Simulation summary

monoclinic AsS₂ in C2/m / r2SCAN / clamped-ion permittivity ε∞ computed with the r2SCAN functional 12.21
tetragonal Mg₃₀FeNbO₃₂ in P4/mmm / r2SCAN+U / E_f -2.93 eV/atom
cubic Co₈N in Fm3̄m / r2SCAN / max. atomic moment 2.12 μB / magnetic polarization J 1.70 T / unsigned degree of spin polarisation at EF 68 % / magnetic energy difference ΔE = E_other − EFM (lowest-energy other order) 63 meV per magnetic atom
Ba2ZnAs2 in Ibam / strained cells' stresses (r2SCAN+rVV10) / longitudinal elastic stiffness given to AMSET 73 GPa